Computed values

[r²SCAN+rVV10] AuCl3Rb (space group #12), nonmagnetic calculation: ρ = 4.60 g/cm^3, cohesive energy = 2.97 eV per atom
[r²SCAN] Cs3Cu3Sb2 (space group #166): ρ = 4.93 g/cm^3, energy relative to competing phases = 88 meV per atom, cohesive energy = 2.64 eV per atom